{"compound": "AsCdSbSn", "space_group": "R3m", "system": "uniaxial strain ∥ [0001]: +4.5%, transverse dimensions constant", "method": "r²SCAN", "density of states N(E) averaged over approximately E_F ± 0.2 eV [states/eV per atom]": 0.045, "energy difference ΔE with respect to the unstrained lattice [meV per atom]": 12.92, "stress along the uniaxial loading direction (positive for tension) [GPa]": 2.633}
{"compound": "CdP3SbSi2Zn", "space_group": "P1", "system": "at 2 GPa", "method": "RS-DDH", "theoretical lowest direct band-gap energy E_dir [eV]": 1.450}
{"compound": "Br4Li2Sr", "space_group": "C2/m", "method": "r²SCAN+D3(BJ)-ATM", "average high-frequency dielectric constant": 2.763, "n_avg (long-wavelength limit, mean over directions)": 1.662}
{"compound": "Ba2Ga4S3SeTe4", "space_group": "Pm", "method": "r²SCAN", "theoretical density [g/cc]": 4.591, "avg. NN distance r_NN [Å]": 2.561, "unit-cell edge length a [Å]": 6.506, "unit-cell edge length b [Å]": 11.63, "c [Å]": 6.729, "conventional unit cell angle β [°]": 118.3}
{"compound": "GaN2Y", "space_group": "R3m", "method": "LDA", "electron effective mass m* [m_0]": 0.18}
{"compound": "CoNi8Pd3", "space_group": "C2/m", "method": "HSE06", "net magnetization [Bohr magnetons per atom]": 0.9}
{"compound": "Au8Ni", "space_group": "I4/mmm", "method": "AM05", "volume [Å^3/atom]": 16}
{"compound": "Br2HfSe2", "space_group": "C2/m", "method": "BEEF-vdW", "theoretical band-gap energy [eV]": 1.4}